Simulation summary

Compound & Symmetry & Method & Cell volume per atom [Å³ per atom] \\
\hline
LiO$_{6}$SbW & Pbcn & r2SCAN & 11 \\